{"formula": "chlorinated α-Al2O3(0001), with 5.1 terminal Cl and 5.1 bridging OH per nm²", "case": "etch step *AlCl + *O + HF(g) + H2O(g) → *AlCl-F + *O-H + H2O(g) (HF splitting its H-F bond over AlCl and O, with H2O as the proton's relay), 1.37 nm² cell", "xc": "r2SCAN+rVV10", "remark": "the saddle covers only a later part of the step", "Al-F distance at the transition state (a bond that the reaction forms) [Å]": 1.79, "O-H distance at the transition state (a bond that the reaction forms, shorter of two) [Å]": 0.98, "O-H distance at the transition state (a bond that the reaction forms, longer of two) [Å]": 1.98, "scissile F–H bond length in the transition structure [Å]": 3.06, "scissile O–H bond length in the transition structure [Å]": 1.00, "transition-state imaginary frequency ν‡ (lower limit) [cm^-1]": 391}